Simulation summary

formula; symmetry; case; method; result
Al3In4NAs6; R3m, no. 160; -; r²SCAN; average volume per atom 24.1 A^3/atom
RhFeTiGe; F-43m, no. 216; at the lattice parameters of MnFeRhGe; PBEsol; net magnetic moment μ 0.25 μB/atom
NbBi3O7; C2221, no. 20; ε_biax = +2.4% in the (010) plane, all other strains zero; r²SCAN; "avg. NN distance rNN 2.141 angstrom; minimum distance from O to its nearest neighbors 1.907 angstrom; first-shell O bond distance (max.) 2.513 angstrom"
Ni3Co4; I4/mmm, no. 139; -; PBEsol; softest optical mode frequency at q = 0 (negative if unstable) 105.2 cm-1